Q: What does RPBE//rev-vdW-DF2 give for SiH$_3$CH$_3$* → CH$_3$* + SiH$_3$* on TaSi$_2$(10$\bar{1}$2) with Si termination and a CH$_3$O precoverage of 7.9 per nm² (1.53 nm² cell) (remark: the layer has a lower arrangement that the search missed; the barrier may be too high, as the path starts above the reactants' lowest state; the surface itself rearranges; counts from the reactant's rearranged layer; the top may be too high, as its layer is in a higher form than the reactant's; the search may have missed a lower arrangement of the layer; may include a further rebuilding of the surface; the clean surface's value is doubtful; it binds differently on the clean surface)?
A: The ΔΔE_TS (covered − clean, each vs. gas phase) is 4.10 eV.

Q: What does r2SCAN+rVV10 give for Nb 3-atom cluster supported on TiN(111) with a complete O layer occupying the next layer of N sites (lowest form found, unreacted with the surface) (remark: this method missed its lab check; rests on an intact structure that is metastable against reacting with the surface; an idealized termination)?
A: The E$_b$/n relative to isolated adatoms (positive = attractive) is -0.18 eV, the energy per atom relative to the bulk metal is 1.99 eV and the cluster binding energy per atom with respect to atoms in vacuum (> 0 if bound) is 4.77 eV.

Task: estimate the r2SCAN result for an O atom (bonded to 3 Ga; 3.34 Å from the defect) at an O vacancy (charge +2; the missing O was bonded to 2 Ga; nearest metals Ga at 2.5 Å, Ga at 2.9 Å, Ga at 3.2 Å, Ga at 3.4 Å and Ga at 3.6 Å) in amorphous-phase Ga$_2$O$_3$ (remark: such values missed their lab check; a learned potential made the glass; includes a lasting rearrangement of the glass).
Answer: electric quadrupole coupling constant C_Q of the O-17 nucleus 5.72 MHz and EFG asymmetry parameter η 0.31

Q: What does r2SCAN give for F diffusion along the (10-11)[1-210] symmetric tilt grain boundary in hcp Ru (remark: this method missed its lab check)?
A: The energy of substitutional F above the most favourable F configuration there is 0.00 eV, the relative energy of the substitutional F–vacancy pair on Ru sites, referenced to the most stable F state there is 0.68 eV and the energy difference between interstitial F and the most stable state of F there is 0.69 eV.

Q: What does r2SCAN give for Ru segregant at the Al-terminated Ir(111)/α-Al$_2$O$_3$(0001) coincidence interface (most stable site, one solute atom per 0.77 nm², matched at 3:1 surface cells, rotated by 30°, Al2O3 strained by -1.1% and -1.1%) (remark: an idealized interface, with no sites tried inside the Al2O3)?
A: The nearest Ir neighbor distance of the Ru solute is 2.67 Å, the net atomic charge of the Ru solute (Bader) is 0.44 e and the Voronoi atomic volume of segregated Ru is 13.8 Å3.

Q: What does HSE06 on r2SCAN geometries give for an O atom (of a hydroxyl; neighbours Ga at 1.94 Å (which has 5 O), Zn at 2.04 Å (6 O); H at 0.981 Å; 0.98 Å from the defect) at interstitial H (charge -1; as a hydroxyl; nearest metals Ga at 2.4 Å, Zn at 2.6 Å, In at 2.8 Å, Ga at 3.0 Å and Ga at 3.1 Å) in amorphous In-Ga-Zn oxide (In:Ga:Zn = 2:3:1) (remark: such values missed their lab check; a learned potential made the glass; metals trap two of the electrons, and in HSE06 such forms are almost never as stable as charge +1; includes a lasting rearrangement of the glass)?
A: The electric quadrupole coupling constant C_Q of the O-17 nucleus is -5.51 MHz and the EFG asymmetry parameter η is 0.61.

Task: estimate the r2SCAN result for GaAlAs$_2$ (P-4m2) at a substitutional Zn doping level of 1.4×10²¹/cm³ (12.5% of Al positions) (ordered alloy, periodic array of neutral dopants, at the undoped r2SCAN lattice, no spin-orbit coupling) (remark: not checked against measurements).
Answer: distance of E$_F$ below the VB edge (undoped host, equal number of holes, jellium countercharge) 0.285 eV

Q: What does r2SCAN give for Si_Hf defect near the interface between amorphous HfO$_2$ and the amorphous In$_3$GaZn$_2$O$_8$ beneath it (2.5 Å into the amorphous HfO2 from interface 1, at a site bonded to 8 O, Fermi level at the VBM of amorphous In3GaZn2O8, against Si and hcp Hf) (remark: one site in one model; not checked against measurements)?
A: The defect formation energy in charge state +2 is 3.34 eV and the defect formation energy in charge state +1 is 3.50 eV.

Q: What does r2SCAN give for a Zn atom (bonded to 5 O and 1 H; to 5 O without the defect; 1.82 Å from the defect) at interstitial H (charge -1; as H on metal; nearest metals Zn at 1.7 Å, Zn at 1.8 Å, Ga at 3.1 Å, Zn at 3.1 Å and Ga at 3.2 Å) in amorphous In-Ga-Zn-O (In:Ga:Zn = 3:2:1) (remark: not checked against measurements; a learned potential made the glass; usually not the lowest form at this charge; without the cell's charged background, about 0.2 eV higher per unit of positive charge; with the core hole its sign may differ)?
A: The Zn 1s binding energy shift without final-state effects, relative to the Zn average in the defect-free film is -0.25 eV and the initial-state zinc 1s core-electron binding energy minus that of the same atom without the defect is -0.16 eV.

Task: estimate the r2SCAN+rVV10 result for the polar Pca2₁ phase of Hf$_{0.5}$Zr$_{0.5}$O$_2$ with 6.25 cat.% Al and 3.12 cat.% W (stress-free, one quasi-random Zr15Hf14Al2WO64 cell, uniform polarization reversal with oxygen crossing the cation planes, through Pbcm) (remark: this method missed its lab check; real films switch at far lower fields).
Answer: forward intrinsic coercive field (maximum-slope estimate from the switching path) 14.5 MV/cm and theoretical intrinsic coercivity from the steepest slope of the polarization-reversal path, backward 16.1 MV/cm

Q: What does DD-r2SCAN give for a pair made of Be at the Si position and B at the Si position (Be$_\text{Si}$–B$_\text{Si}$) in 4H-SiC [#186] (in its lowest form at each charge) (remark: not checked against measurements)?
A: The Ω$_{rel}$ at q = 0 is -5.5 Å3, the dE_f/dε for biaxial strain in the (001) plane, tension positive, q = 0 is 197 meV/%, the strain sensitivity of the defect formation energy under [100] uniaxial tensile stress, signed minimum over orientations (q = 0) is 29 meV/% and the strain derivative of the defect formation energy for uniaxial stress along [100] (tensile strain positive), charge state 0, maximum over defect orientations is 125 meV/%.

Task: estimate the optB88-vdW on rev-vdW-DF2 geometries result for an ordered monolayer of the phosphonic acid C12H27O3P (R-PO(OH)2 → RPO3* + H2, R = dodecyl) on bare Al(111) substrate (4.84 molecules per nm², 1 per cell) (remark: not checked against measurements; noisy by about 0.05 eV).
Answer: work function Φ of the uncoated substrate 4.26 eV